YGaAlSi in Cmcm, (151) slab by r2SCAN meta-GGA → surface energy σ 0.83 J/m²
andalusite (Al$_2$SiO$_5$) by HSE06 hybrid DFT → theoretical electronic band gap 6.83 eV; vs experiment: band gap 9.2 eV (andalusite, 300 K, normal-incidence specular reflectance)
Nb$_2$VMoSe$_6$ in P6$_3$/mcm by r2SCAN meta-GGA → maximum local magnetic moment 2.41 Bohr magnetons, saturation magnetic polarisation J$_s$ 0.17 T, E(lowest non-FM order) − E(FM) 2.9 meV per magnetic atom
RuOs in Pmma by r2SCAN meta-GGA → ΔE$_f$ -0.01 eV per atom
Cs2Se2S in Pmc21 by r2SCAN meta-GGA → crystallographic density D$_x$ 3.81 g cm⁻³, formation energy with respect to competing phases 32 meV atom⁻¹, cohesion energy 2.84 eV per atom
Re$_3$N in P-6m2 by r2SCAN meta-GGA → ΔE$_f$ -0.10 eV per atom
Mn$_{16}$Ge$_3$SbTe$_8$ in Cm by r2SCAN meta-GGA → shear modulus of elasticity 13 GPa, elastic modulus (E) 32 GPa
Sc$_3$Mg$_7$N$_2$ in R-3m by r2SCAN meta-GGA → incompressibility 63 GPa